DFT results

monoclinic Nb6C5 (C2/m), (110) surface, 4.5 Å film | PBEsol | density of states within about 0.2 eV of the Fermi energy 0.731 states/eV per atom
ordered RuGe₀.₅Si₀.₅, film with its surfaces parallel to the (100) planes, approximately 10 Å thick, with Pb on the outermost Ge sites | r²SCAN | density of states within about 0.2 eV of the Fermi energy 0.750 states/eV per atom